Simulation summary

At the ωB97X-D3(BJ) level, the reaction of W(OH)2Cl3 with H2O to form W(OH)3Cl2 and HCl in the gas phase shows a W-Cl distance (reacting bond in the first reactant) of 2.37 Å, a W-Cl Mayer bond order (reacting bond in the first reactant) of 0.90, a Hirshfeld charge on the W in the first reactant of 0.66 e, a H-O distance (reacting bond in the second reactant) of 0.96 Å and a H-O Mayer bond order (reacting bond in the second reactant) of 1.00.
According to ωB97X-D3(BJ), the product complex (PC) for the ligand exchange WH3Cl3(g) + SiH4(g) → WH4Cl2(g) + SiH3Cl(g) (singlet) has a W-Cl distance (bond that the reaction breaks) of 2.68 Å, a W-Cl Mayer bond order (bond that the reaction breaks) of 0.35, a Si-H distance (bond that the reaction breaks) of 2.55 Å, a Si-H Mayer bond order (bond that the reaction breaks) of 0.03, a W-H distance (bond that the reaction forms) of 1.67 Å and a W-H Mayer bond order (bond that the reaction forms) of 0.92.